DFT results

crystal & space group & system & method & computed min. direct gap [eV] & experiment \\
\hline
4H-silicon carbide & P6$_3$mc & under uniaxial strain of +1% in the [0001] direction & HSE06@PBE & 4.368 & unstrained SiC (3C, F-43m): smallest direct gap = 5.8 eV (X5v-X1c critical point transition, assigned with band calculation, reflectivity) \\